Simulation summary

When Mo3S3Se2Te (space group P3m1) (+1.6% uniaxial strain along [1-100], other dimensions held) is calculated with HSE06+D3(BJ), the theoretical E_gap is 0.0 eV.